At the DFT-LDA level, La2YScO6 (space group Amm2) (at 5 GPa) (remark: doubtful) shows a reciprocal of the direction-averaged inverse hole effective mass of 1.196 m0.
At the HSE06@PBE level, ordered In2S2.5Se0.5 (space group C2, monoclinic) (under an applied pressure of 2 GPa) (remark: doubtful: the step to a band edge, which was taken from another method's bands, may not hold here) shows a calculated E_gap of 1.01 eV.
At the DFT-LDA level, an atomically thin sheet of tungsten ditelluride (strained -0.75% along both in-plane axes) shows a VBM depth below vacuum of 4.76 eV.
According to GFN1-xTB (tight binding), C2Ge2NbSi3 (space group Cm, monoclinic) has a volume per atom of 15.4 Å3/atom.